DFT results

P63/mmc Ho (10-11) on a F-43m ScPtSb (110) substrate
functional: r²SCAN+rVV10
d_min (film–substrate): 2.80 angstrom
interfacial dipole energy: -0.620 eV